Calculated properties

| Compound | Space group | System | Functional | avg. 1NN radial relaxation around the defect (+ outward, − inward) [angstrom] | Maximum change in position of a host atom [angstrom] |
|---|---|---|---|---|---|
| Sr2RuFeO6 | C2/m, No. 12 | neutral strontium monovacancy (V_Sr), calculated in a cell of 40 atoms | r²SCAN | 0.086 | 0.213 |
| Sc6ZnIn | P4/mmm | neutral In vacancy, 32-atom cell | r²SCAN | -0.018 | 0.321 |
| Ga4AlP3Sb2 | Cm, No. 8 | neutral antisite phosphorus on the gallium sublattice (P_Ga) (site 2 of 4), calculated in a cell of 30 atoms | r²SCAN | 0.058 | 0.263 |
| Ca3Pd4Bi2 | C2/m | neutral Pd vacancy (9-fold site), 36-atom cell | r²SCAN | 0.054 | 0.988 |
| Ca2AgGa6Sn | P-4m2, No. 115 | neutral antisite tin on the calcium sublattice (Sn_Ca), calculated in a cell of 30 atoms | r²SCAN | 0.004 | 0.065 |
| Zr2AlC | R-3m, No. 166 | neutral antisite zirconium on the aluminum sublattice (Zr_Al), calculated in a cell of 28 atoms | r²SCAN | -0.081 | 0.210 |
| ScTiCu4GaAl | P4/mmm, No. 123 | neutral aluminum monovacancy (V_Al), calculated in a cell of 32 atoms | r²SCAN | -0.077 | 0.088 |
| C3N | Cmmm, No. 65 | neutral nitrogen monovacancy (V_N), calculated in a cell of 32 atoms | r2SCAN+D3(BJ) | -0.609 | 0.609 |
| Ti3TaGe2Si6 | C222, No. 21 | neutral titanium monovacancy (V_Ti) (next to 4 Ge and 6 Si), calculated in a cell of 48 atoms | r²SCAN | -0.044 | 0.117 |
| CdZn7S6Te2 | P3m1, No. 156 | neutral sulfur monovacancy (V_S) (site 3 of 6), calculated in a cell of 48 atoms | HSE | 0.032 | 0.833 |
| CdZn5S3Se3 | R3 | neutral Zn vacancy (site 2 of 3), 24-atom cell | r²SCAN | -0.113 | 0.173 |
| CoCuAl6 | Pmmm | neutral Cu-on-Co antisite, 32-atom cell | r²SCAN | 0.033 | 0.059 |
| Cd5ZnS4Se2 | P3m1, No. 156 | neutral antisite zinc on the selenium sublattice (Zn_Se) (site 1 of 2), calculated in a cell of 36 atoms | r²SCAN | -0.126 | 0.733 |
| InGeBr3 | P-1, No. 2 | neutral indium monovacancy (V_In), calculated in a cell of 30 atoms | GGA-PBEsol | 0.034 | 0.202 |
| TaRuFeAl | F-43m | neutral Fe-on-Ta antisite, 32-atom cell | r²SCAN | -0.033 | 0.040 |
| FeCo3PtNi3 | R-3m, No. 166 | neutral antisite cobalt on the platinum sublattice (Co_Pt), calculated in a cell of 32 atoms | GGA-PBEsol | -0.045 | 0.046 |
| ScPdIn5 | P4/mmm, No. 123 | neutral scandium monovacancy (V_Sc), calculated in a cell of 28 atoms | r²SCAN | -0.039 | 0.052 |
| Mg2Zn2S3Se | Pm, No. 6 | neutral antisite selenium on the sulfur sublattice (Se_S) (site 1 of 3), calculated in a cell of 32 atoms | r²SCAN | 0.090 | 0.100 |
| Hf4GeSi | I422 | neutral Ge-on-Si antisite, 24-atom cell | r²SCAN | 0.018 | 0.030 |
| Rb2NaVF6 | Fm-3m | neutral Rb vacancy, 30-atom cell | GGA-PBEsol | 0.063 | 0.123 |
| Sr2Ir5Ge4 | Fmmm, No. 69 | neutral iridium monovacancy (V_Ir) (site 2 of 3), calculated in a cell of 33 atoms | r²SCAN | -0.010 | 0.127 |
| In6AlSb7 | Imm2 | neutral Sb vacancy (site 1 of 4), 28-atom cell | r²SCAN | -0.321 | 0.929 |
| CaYPd8B2 | P-31m, No. 162 | neutral palladium monovacancy (V_Pd) (12-fold site), calculated in a cell of 36 atoms | r²SCAN | 0.011 | 0.068 |
| Cd4ZnS3Se2 | Cm | neutral Se vacancy (next to 4 Cd), 30-atom cell | r²SCAN | -0.335 | 0.645 |
| La2Pd4InGe3 | P-4m2, No. 115 | neutral germanium monovacancy (V_Ge) (4-fold site), calculated in a cell of 30 atoms | r²SCAN | 0.168 | 0.174 |
| SrRhZnIn | R3m, No. 160 | neutral antisite indium on the zinc sublattice (In_Zn), calculated in a cell of 32 atoms | r²SCAN | 0.045 | 0.158 |
| Mn3CuAl4 | P4/mmm | neutral Mn-on-Cu antisite, 32-atom cell | r²SCAN | 0.003 | 0.051 |
| Ni3AuSb8 | R-3, No. 148 | neutral antisite antimony on the gold sublattice (Sb_Au), calculated in a cell of 48 atoms | r²SCAN | 0.171 | 0.172 |
| MgCd7Se3Te5 | Cm, No. 8 | neutral selenium monovacancy (V_Se) (site 1 of 2), calculated in a cell of 32 atoms | r²SCAN | -0.068 | 1.355 |
| Sr2Zn3O5 | Immm, No. 71 | neutral oxygen monovacancy (V_O) (site 2 of 3), calculated in a cell of 50 atoms | r²SCAN | 0.000 | 0.174 |
| Ti6ZnGa | P4/mmm, No. 123 | neutral antisite zinc on the titanium sublattice (Zn_Ti) (next to 4 Ga and 8 Ti), calculated in a cell of 32 atoms | r²SCAN | -0.017 | 0.032 |
| YTaO4 | Pmn2_1, No. 31 | neutral antisite yttrium on the tantalum sublattice (Y_Ta), calculated in a cell of 24 atoms | HSE | 0.234 | 0.542 |